{"compound": "CuI", "space_group": "F-43m", "system": "in tension along [110], other stresses relaxed", "method": "r2SCAN meta-GGA", "remark": "past the first instability in r2SCAN", "tensile Cauchy stress σ at a strain of 17.5% [GPa]": 4.81, "tensile Cauchy stress σ at a strain of 20% [GPa]": 4.85, "tensile Cauchy stress σ at a strain of 22.5% [GPa]": 4.77, "tensile Cauchy stress σ at a strain of 25% [GPa]": 4.63}